According to r²SCAN+rVV10, an interstitial aluminum atom in 2H-tungsten diselenide (P6_3/mmc, hexagonal) has a Bader charge of the Al atom in charge state +2 of 1.99 e and a Bader charge of the Al atom in charge state +1 of 1.73 e.